Computed values

| formula | space group | functional | atomic volume [A^3/atom] |
|---|---|---|---|
| AgAu3Ta6 | Amm2 | SevenNet-l3i5 (machine-learned potential) | 18.1 |
| SeTe2Zn3 | P63mc | HSE06 | 27.0 |
| AgAu8Zn6 | R-3 | PET-OMat-S (machine-learned potential) | 17.9 |
| ordered Hf0.2Ti0.8Zn | P4/mmm | r2SCAN+rVV10 | 15.5 |